Calculated properties

[DFT-PBEsol] RbAu2AsS4 (I222): hole effective mass (harmonic mean over directions) = 0.591 m_e, G_VRH = 6.11 GPa, polycrystalline Young's modulus (Hill) = 16.40 GPa, Poisson's ratio (Hill) = 0.342, speed of sound (longitudinal, polycrystalline) = 2.172 km s⁻¹
[DFT-PBEsol] AgNaS4SnZn (I-4, tetragonal) (remark: doubtful): hole effective mass (harmonic mean over directions) = 0.476 m_e
[r2SCAN+rVV10] scandium indium sulfide (ScInS3) (P21/m, monoclinic): hole effective mass (harmonic mean over directions) = 0.647 m_e
[SCAN] ordered MgS0.2Te0.8 (I-4m2, tetragonal): hole effective mass (harmonic mean over directions) = 0.524 m_e
[DFT (LDA)] ordered GaSe0.5S0.5 (P2/m, monoclinic): hole effective mass (harmonic mean over directions) = 0.255 m_e
[WC] Au4I8InK2Tl (P222, orthorhombic): hole effective mass (harmonic mean over directions) = 2.904 m_e
[DFT-r2SCAN] Be3S3TeZn (R3m, rhombohedral): hole effective mass (harmonic mean over directions) = 0.414 m_e, G_VRH = 50.01 GPa, polycrystalline Young's modulus (Hill) = 124.3 GPa, max. Γ phonon freq. (computed cell) = 611.6 cm⁻¹, ΔE_mix vs. P-43m Be3ZnTe4 and P-43m Be3ZnS4 = 78.90 meV/atom, Poisson's ratio (Hill) = 0.243
[DFT-r2SCAN] zirconium titanium platinum silicide (ZrTi2Pt3Si3) (P3m1, trigonal): hole effective mass (harmonic mean over directions) = 0.625 m_e
[SCAN+rVV10] lutetium oxide (LuO2) (C2/m, monoclinic) (remark: doubtful): hole effective mass (harmonic mean over directions) = 2.082 m_e
[DFT-PBEsol] tantalum niobium oxide (TaNbO5) (Cm, monoclinic): hole effective mass (harmonic mean over directions) = 1.218 m_e, G_VRH = 23.58 GPa, polycrystalline Young's modulus (Hill) = 63.01 GPa, ΔE_mix vs. C2/m Nb2O5 and C2/m Ta2O5 = 1.681 meV/atom, Poisson's ratio (Hill) = 0.336, speed of sound (longitudinal, polycrystalline) = 4.490 km s⁻¹
[DFT (LDA)] ordered Cu2MgSi0.5Ge0.5Se4 (Amm2, orthorhombic): hole effective mass (harmonic mean over directions) = 0.227 m_e
[DFT-r2SCAN] Al2As2Ga4PSb3 (P1, triclinic): hole effective mass (harmonic mean over directions) = 0.176 m_e, ΔE_mix vs. R3 Ga4Al2PAs5 and R3 Ga4Al2PSb5 = 20.70 meV/atom